DFT results

According to RPBE on r²SCAN geometries, lanthanum at the vanadium position in vanadium(III) nitride (space group P-6m2) (chemical potentials bounded by the elemental phases or spontaneous vacancy formation, competing compounds not considered) (remark: not checked against measurements) has a solution energy of La under V-rich conditions, relative to bulk La of 6.89 eV and a solution energy of La under N-rich conditions, relative to bulk La of 4.94 eV.
At the r2SCAN level, tungsten at the titanium position in titanium disilicide (space group Cmcm) (remark: not checked against measurements) shows a dissolution energy of W with elemental bulk W and Ti as reference states of 1.91 eV.
At the PBE0-D3(BJ) on r²SCAN+rVV10 geometries level, one Kr atom in vitreous Sc2O3 (guest in the most stable position of one cell, its centre 0.6 Å from the nearest atom of the empty glass, nearest guest–host pair Kr–Sc at 2.86 Å) (remark: not checked against measurements; a learned potential made the glass; bonds of the glass change) shows a dissolution energy (referenced to the free gas, negative if favorable) of 1.20 eV.
According to optB86b-vdW on r²SCAN geometries, an interstitial gold atom in zirconium disilicide (space group Cmcm) (remark: not checked against measurements) has a heat of solution of Au from bulk gold of 2.04 eV.
According to RPBE on rescaled r²SCAN geometries, S bound to the Ni vacancy in trinickel aluminide (space group Pm-3m) (8 Ni and 4 Al around the S atom, energy to form the vacancy counted, S2 gas as the S source, removed Ni placed in a pure Ni reservoir) (remark: not checked against measurements; run without spin, though r2SCAN would give the crystal moments) has a heat of solution without zero-point correction of 0.03 eV and a ZPE-corrected solution energy (ZPE from r2SCAN) of 0.03 eV.
According to optB86b-vdW on r²SCAN geometries, Sn on Ti's site in TiN (space group Fm-3m) (rich limits set by the pure elements or spontaneous vacancies, ignoring other compounds) (remark: not checked against measurements) has a solution energy of Sn under Ti-rich conditions, relative to bulk Sn of 5.98 eV and a solution energy of Sn under N-rich conditions, relative to bulk Sn of 3.47 eV.
According to RPBE on rescaled r²SCAN geometries, F bound to the B vacancy in tantalum diboride (space group P6/mmm) (F with 1 neighboring B, incl. vacancy formation, μ_F from HF with H2 released, μ_B from pure B) (remark: not checked against measurements; the real crystal is probably full of vacancies, unlike this ideal one) has a heat of solution without zero-point correction of 4.08 eV and a ZPE-corrected solution energy (ZPE from r2SCAN) of 4.05 eV.
According to PBEsol on r²SCAN geometries, zinc at the carbon position in hafnium(IV) carbide (space group Fm-3m) (remark: not checked against measurements) has a defect formation energy of dissolved Zn, carbon chemical potential from diamond, Zn from its bulk of 3.58 eV.
At the PBEsol on r²SCAN geometries level, interstitial Na in amorphous Ru50Ti50 (optimized from starting points in the largest free-volume pockets, avg. over sites) (remark: not checked against measurements; a learned potential made the glass) shows an insertion energy relative to bulk Na of 2.67 eV and a saddle-point solution energy of the lowest-barrier hop vs. bulk Na of 3.43 eV.
At the PBEsol on rescaled r²SCAN geometries level, an interstitial boron atom in dinickel silicide (space group Pnma) (most stable configuration, B chemical potential from B2H6 (reactant) and H2 (product)) (remark: not checked against measurements) shows a heat of solution without zero-point correction of 2.12 eV and a ZPE-corrected solution energy (ZPE from r2SCAN) of 1.80 eV.
At the PBEsol on rescaled r²SCAN geometries level, an interstitial fluorine atom in tungsten hemicarbide (space group P-31m) (energetically preferred site, F with 8 C and 6 W neighbors, HF as the F source, H2 released) (remark: not checked against measurements) shows a heat of solution without zero-point correction of 3.22 eV and a ZPE-corrected solution energy (ZPE from r2SCAN) of 3.14 eV.
At the RPBE on r²SCAN geometries level, Pd on Ta's site in TaSi2 (space group P6222) (remark: not checked against measurements) shows a dissolution energy of Pd with elemental bulk Pd and Ta as reference states of 1.83 eV.
At the r2SCAN level, F bound to the N vacancy in divanadium nitride (space group P-31m) (most favorable of the nonequivalent N sites, F in 6-fold V coordination, counting the cost of creating the vacancy, chemical potentials of F from gaseous F2 and of N from its elemental phase) (remark: not checked against measurements) shows a heat of solution without zero-point correction of 1.91 eV and a heat of solution with zero-point correction of 1.94 eV.
According to PBEsol on rescaled r²SCAN geometries, O bound to the Ta vacancy in TiTaN2 (space group I41/amd) (O next to 1 Ti and 2 Ta and 3 N, one Ti atom moved from its own site to a site of Ta, including the vacancy's formation, O taken from O2 gas, removed Ta referred to the pure element) (remark: not checked against measurements; the real crystal is probably full of vacancies, unlike this ideal one) has a heat of solution without zero-point correction of 0.74 eV and a ZPE-corrected solution energy (ZPE from r2SCAN) of 0.81 eV.
According to optB86b-vdW on r²SCAN geometries, manganese at the iridium position in iridium(IV) oxide (space group P42/mnm) (remark: not checked against measurements) has a dissolution energy of Mn with elemental bulk Mn and Ir as reference states of -2.54 eV.
At the optB86b-vdW on r²SCAN geometries level, vanadium at the nickel position in nickel disilicide (space group Fm-3m) (chemical potentials bounded by the elemental phases or spontaneous vacancy formation, competing compounds not considered) (remark: not checked against measurements) shows a solution energy of V under Ni-rich conditions, relative to bulk V of 1.30 eV and a solution energy of V under Si-rich conditions, relative to bulk V of 0.31 eV.
According to PBEsol on r²SCAN geometries, germanium at the aluminum position in platinum dialuminide (space group Fm-3m) (chemical potentials bounded by the elemental phases or spontaneous vacancy formation, competing compounds not considered) (remark: not checked against measurements) has a solution energy of Ge under Pt-rich conditions, relative to bulk Ge of -0.71 eV and a solution energy of Ge under Al-rich conditions, relative to bulk Ge of 0.59 eV.
According to r2SCAN, hafnium at the tantalum position in ditantalum carbide (space group P-3m1) (remark: not checked against measurements) has a dissolution energy of Hf with elemental bulk Hf and Ta as reference states of -0.09 eV.
According to HSE06 on r²SCAN geometries, an extra Ir atom in amorphous LaAlO3 (charge +3, Fermi level at mid-gap, mean over cells' lowest sites) (remark: not checked against measurements; a learned potential made the glass) has a solution energy (atomic Ir reference) of -2.98 eV.
At the PBEsol on r²SCAN geometries level, interstitial Mn in Ti2AlN (space group P63/mmc) (remark: not checked against measurements) shows a heat of solution of Mn from bulk manganese of 2.55 eV.
At the RPBE on r²SCAN geometries level, interstitial La in amorphous W39Si23N38 (optimized from starting points in the largest free-volume pockets, avg. over sites) (remark: not checked against measurements; a learned potential made the glass; the glass settled further at some sites; an estimate, as the glass settled further at some sites) shows an insertion energy relative to bulk La of -1.88 eV.
According to PBEsol on r²SCAN geometries, W on Pd's site in Pd2Si (space group P-62m) (the lowest of the inequivalent sites, rich limits set by the pure elements or spontaneous vacancies, ignoring other compounds) (remark: not checked against measurements) has a solution energy of W under Pd-rich conditions, relative to bulk W of 2.44 eV and a solution energy of W under Si-rich conditions, relative to bulk W of 1.29 eV.
At the r²SCAN on r²SCAN+rVV10 geometries level, one Ne atom in vitreous Al2SiO5 (guest in the most stable position of one cell, its centre 2.59 Å from the nearest atom of the empty glass, nearest guest–host pair Ne–O at 2.64 Å) (remark: not checked against measurements; a learned potential made the glass) shows a dissolution energy (referenced to the free gas, negative if favorable) of 0.06 eV.
According to RPBE on r²SCAN geometries, palladium at the molybdenum position in trimolybdenum silicide (space group Pm-3n) (remark: not checked against measurements) has a dissolution energy of Pd with elemental bulk Pd and Mo as reference states of 1.37 eV.